Calculated properties

r2SCAN predicts that the (010) surface of CoZnSn (Ama2) (8.1 Å film) has a total magnetic moment per atom of 0.45 μB/atom.
r²SCAN+D3(BJ) predicts that a two-dimensional structure of Li₂H₆PtO₆ (P-3) (layer count 1) has an ionization potential (IP) of 5.10 eV.
PBEsol+SOC gives the Cu_Zn defect in UNi₄Zn (F-43m) (site fraction 1/4) a DOS near EF (about ±0.4 eV) of 1.223 states/eV per atom.
r2SCAN gives the P_C defect (next to 3 Mo and 1 Si) in MoSi₂C₃ (P6₃mc) (site fraction 1/24) a ΔE_sub of -0.26 eV.
PET-MAD-S 1.6 (machine-learned potential) predicts that the Lu_Y defect in YPtSi (Pnma) (site fraction 1/8) has a ΔE_sub of 0.12 eV.
SevenNet-0 (machine-learned potential) predicts that the (11-20) facet of CdZn₂STe₂ (P3m1) (thickness t = 4.2 Å) has a surface energy per unit area of 0.16 J m-2.
HSE06 predicts that Zn substituting for Sn in Sc5Ga2Sn (Fmmm) (1 in 4) has a ΔE_sub of 1.62 eV.
r²SCAN+rVV10 gives WRh (Pmma) a DOS near EF (about ±0.2 eV) of 0.701 states/eV per atom and an average Fermi velocity of 5.438 10⁵ m/s.
r²SCAN+rVV10 predicts that a neutral Co-on-W antisite in W2CoPt (I4/mmm) (36-atom cell) has a DOS near EF (about ±0.4 eV) of 0.621 states/eV per atom, a degree of spin polarisation around EF of 15.78 %, a M_tot per cell of 9.172 Bohr magnetons and a largest atomic spin magnetic moment of 1.823 Bohr magnetons.
SCAN+rVV10 predicts that the (11-20) surface of Mg3Pd (P63/mmc) (4.6 Å film) (remark: doubtful: it includes the strain energy of another functional's geometry) has a surface energy per unit area of 0.96 J m-2.
r²SCAN+rVV10 gives a sheet of SnGeSSe (P21/m) (1 layer) an EA of 3.77 eV.
AM05 predicts that the (11-20) surface of MgHgI2 (R-3m) (6.1 Å film) has an EA of 2.33 eV.
optB88-vdW predicts that the (110) facet of Hf₃ZrPd₂ (P4mm) (thickness t = 4.6 Å) has a vacuum work function of 3.65 eV.
r2SCAN predicts that a (100) film of YIr2P2 (about 8 Å thick (on the ordered crystal's own axes), with Co for the outermost Ir) has a vacuum work function of 4.16 eV.
PBEsol predicts that the neutral V_Pt defect in TiCoPtAl (I-4m2) (32-atom supercell) has a DOS near EF (about ±0.4 eV) of 0.490 states/eV per atom.
r2SCAN predicts that the (001) surface of Pb8Te (I4/mmm) (10.0 Å film) has a mean NN distance of 3.300 Å, a film thickness (nucleus to nucleus) of 7.682 Å and a shortest interatomic distance of 3.198 Å.
PBEsol predicts that the Zr_La defect in LaCoIn₅ (P4/mmm) (site fraction 1/4) has a DOS near EF (about ±0.4 eV) of 0.466 states/eV per atom.
r2SCAN gives the B_C defect in HfRu₃C (Pm-3m) (site fraction 1/8) a DOS near EF (about ±0.4 eV) of 0.299 states/eV per atom.
mTASK gives MoPt2-type WPt₂ a DOS near EF (about ±0.2 eV) of 0.505 states/eV per atom and an average Fermi velocity of 6.174 10⁵ m/s.
PBEsol predicts that the (10-10) facet of Sc₂S (P6₃/mmc) (thickness t = 5.9 Å) has a vacuum work function of 3.54 eV.
HSE06 gives the Al_In defect in BaAg₃In₄ (P4/mmm) (Al doping level: 6.25%) a DOS near EF (about ±0.4 eV) of 0.392 states/eV per atom.
rVV10 predicts that a two-dimensional structure of VSnPt₂Se₈ (C2/m) (2 monolayers) has a mean NN distance of 2.535 Å, a vertical height h between the lowest and highest atoms of 8.834 Å and an average interlayer spacing of 5.624 Å.
r2SCAN predicts that a neutral In vacancy (site 3 of 5) in In2PAs (Pmm2) (32-atom cell) (remark: doubtful: two programs disagree under PBEsol) has a M_tot per cell of 0.978 Bohr magnetons.
PBEsol predicts that the (010) facet of GaAlPSb (Cm) (thickness t = 10.2 Å) has a calculated Eg (direct) of 1.064 eV.
HSE06 gives Ca₂Cu₂Ga (C2/c) (remark: doubtful: it includes the strain energy of another functional's geometry) an enthalpy of formation of -0.26 eV/atom.
HSE06 gives PbPo (lead polonide) (Fm-3m) a calculated bandgap energy of 0.66 eV.
HSE06 predicts that the (100) surface of HfPd2Cu (Pmmn) (6.8 Å film) (remark: doubtful: it includes the strain energy of another functional's geometry) has a surface energy per unit area of 1.60 J m-2.
PBEsol predicts that a (001) slab of TiZnBi (~14 Å thick ({001} of the parent tetragonal lattice)) has an a of 4.159 Å, a mean NN distance of 2.777 Å and a vertical height h between the lowest and highest atoms of 11.32 Å.
HSE06 predicts that the neutral Al_Rh defect (site 1 of 3) in La₂Rh₄Ga₃Al (P-4m2) (30-atom supercell) has a DOS near EF (about ±0.4 eV) of 0.488 states/eV per atom.
PET-OMat-S (machine-learned potential) predicts that CdZnSiGeAs₄ (I-4) has a Hill shear modulus of 32.02 GPa, a polycrystalline Young's modulus (Hill) of 81.03 GPa, an elastic tensor component C11 of 87.90 GPa, an elastic tensor component C12 of 42.25 GPa, an elastic tensor component C13 of 43.63 GPa and an elastic tensor component C33 of 83.43 GPa.
vdW-DF3-opt1 predicts that the (10-10) facet of RhNiP (P-62m) (thickness t = 20.4 Å) has a vacuum work function of 5.16 eV.
r²SCAN+SOC predicts that MgRuRhSi (F-43m) has a DOS near EF (about ±0.2 eV) of 0.272 states/eV per atom and an average Fermi velocity of 8.221 10⁵ m/s.